{"compound": "ordered Rb0.5Na0.5CuH2", "space_group": "F-43m", "method": "SCAN", "calculated band gap [eV]": 1.86}
{"compound": "LiCdBr3", "space_group": "C2/m", "method": "ωB97X", "calculated smallest direct gap [eV]": 8.681}
{"compound": "Pr2O2Se", "space_group": "P-3m1", "method": "r2SCAN meta-GGA", "largest spin moment on one atom [μB]": 1.852}
{"compound": "K2H4FeS2O10", "space_group": "P-1", "method": "HSE06 hybrid DFT", "magnetic moment [μB/atom]": 0.21}